1. a free-standing (0001) film of 10 cation layers cut from wurtzite (P63mc) AlN, 2×2 cell, with 3 × (OH⁻ added on the positive face and H⁺ added on the negative face) per 33 Å² cell: r2SCAN+rVV10 (remark: not checked against measurements) change from the bulk in the spacing between cation layers 7 and 8 (counted from the polarization's positive face) 0.4 %, change from the bulk in the spacing between cation layers 8 and 9 (counted from the polarization's positive face) 0.4 %, change from the bulk in the spacing between cation layers 9 and 10 (counted from the polarization's positive face) 0.6 %
2. Al-doped 180° (010) domain wall (Al on the Hf site) in the polar orthorhombic Pca2_1 phase of HfO2, tetragonal mode in phase across the wall, in-register polar layers, -1 charge state, defect position (0, 0, 0) in nonpolar parent cell units, one defect every 53 Å² of wall, non-crossing wall motion (O within its cation tetrahedron): HSE06 on r2SCAN+rVV10 geometries (remark: not checked against measurements; the wall slides freely from some places; uncorrected for its images' field, which can attract the wall) highest overall climb for the wall to pass the defect (easier direction) 0.572 eV, highest overall climb for the wall to pass the defect (harder direction) 0.573 eV